Calculations on a neutral P vacancy (site 2 of 6) in In6AlP6As [R3m] (42-atom cell, from the pure elements) with PBEsol (remark: doubtful: it relaxed to a cell whose proportions differ from the given one's by over 8%) yield a ΔE_f of 2.28 eV. Calculations on a (10-11) slab of rhombohedral NaMnCl3 (sodium manganese trichloride) [No. 148] (film thickness 10.8 Å) with HSE03 yield an electron affinity χ of 2.17 eV. With PBEsol, we obtain for the neutral point defect v_{Au} (next to 8 Au, 4 Hf and 2 Zr) in tetragonal ordered Hf0.5Zr0.5Au [No. 99] (relative to the pure elements, supercell of 32 atoms) a ΔE_f of 2.18 eV. With PBEsol, we obtain for a (100) slab of orthorhombic MgHg2Se3 [No. 44] (film thickness 8.6 Å) an IP of 5.66 eV.